Simulation summary

W2RuB2 [No. 127], neutral Ru_W, 30-atom cell, from the pure elements | PET-OMat-S (machine-learned potential) | defect formation enthalpy ΔHf: 0.21 eV
BaZn2Al [No. 160], neutral Al_Zn (site 1 of 2), 32-atom cell, from the pure elements | WC (remark: doubtful: it includes the strain energy of another functional's geometry) | defect formation enthalpy ΔHf: -0.22 eV
Y4Sb3S [No. 65], neutral V_Sb (site 1 of 2), 32-atom cell, from the pure elements | PET-MAD-S 1.6 (machine-learned potential) | defect formation enthalpy ΔHf: 3.58 eV
Cu2HgO4 [I41/amd], neutral H interstitial, 28-atom cell, from the pure elements | rev-vdW-DF2 (remark: doubtful: it includes the strain energy of another functional's geometry) | defect formation enthalpy ΔHf: -0.88 eV